Q: What does rMS-RPBEl give for trigonal ScTi3Bi2P2 [P3m1, No. 156] (P3m1 ordered phase, 26% dissimilar pairs) (remark: doubtful: it includes the strain energy of another functional's geometry)?
A: The E − E(P3m1 order, 24% unlike pairs) is -0.993 meV/atom.